DFT results

H at the Σ7 (321)[-111] symmetric tilt grain boundary in bcc Mo, interstitial, 1.08 solute atoms per nm²
functional: r2SCAN + Landauer transport
remark: this method missed its lab check on pure metals' clean boundaries; may not be converged
solute-induced increase in specific grain boundary resistance: 0.001 fΩ m²
specific resistance: 0.767 fΩ m²
mean reflection coefficient for electrons: 47.8 %
G/A (Landauer): 0.6224 ×10¹⁵ S/m²

Ru(C2H5)Cp(CO)2 adsorbed on Ru(0001) precovered with 3.8 NH per nm², 1.59 nm² cell
functional: optB88-vdW//rev-vdW-DF2
remark: the same calculation in rev-vdW-DF2 missed its lab check on clean surfaces
ΔE_ads (negative for stable adsorption): -2.25 eV
ΔΔE_ads vs. clean surface (positive = weaker binding): 0.40 eV